Calculated properties

Within HSE12, samarium arsenate [I41/a] (+1.6% biaxial strain in the (001) plane) is found to have a largest local magnetic moment (spin contribution) of 4.977 μB, a strain energy per atom of 5.268 meV per atom and an average in-plane stress (tensile positive) of 4.243 GPa.
zirconium disulfide [R-3m] was studied in HSE06+D3(BJ) (remark: doubtful: it includes the strain energy of another functional's geometry), where its formation energy from the elements equals -1.82 eV atom⁻¹. In the lab, ZrS2 (hexagonal, P-3m1) shows a formation enthalpy of -577.4 kJ/mol (298 K).
PbTeWO6 [P3] was studied in HSE06, where its atomic volume equals 15.7 Å³ per atom.
C6H8Cl6Cu2N4 [P-1] (-2.4% biaxial strain in the (001) plane) was studied in M11 (remark: not the ground state), where its largest local magnetic moment (spin contribution) equals 0.743 μB.
Within rVV10, RuTiSrBaO6 [F-43m] (+4.5% uniaxial strain along [111]) is found to have a magnetic moment per atom of 0.20 μ_B/atom.
Within PET-OMat-S (machine-learned potential), InZnNi6 [P-6m2] is found to have a formation energy from the elements of -0.07 eV atom⁻¹.
Within HSE06, a 2D sheet of AlScCl6 (+1.5% biaxial strain in its plane) is found to have an ionization potential of 9.07 eV.
Within PBEsol, α-YSF [P4/nmm] is found to have a C33 of 186.0 GPa, a C44 of 59.09 GPa, a Poisson's ratio (Hill) of 0.273, a longitudinal wave speed c_L in a polycrystal of 6.341 km s⁻¹, a S-wave velocity of the polycrystalline material of 3.545 km s⁻¹ and a Debye temperature from elastic wave velocities of 468.6 K.